Simulation summary

Within BEEF-vdW, NiPd2Ta [I4/mmm, #139] is found to have an optical reflectance for 589 nm light of 58.32 %, a real part of the complex refractive index at 589 nm of 4.837, an imaginary refractive index (589 nm) of 3.514, a real part of the complex refractive index at 193 nm of 1.006 and an imaginary refractive index (193 nm) of 2.406.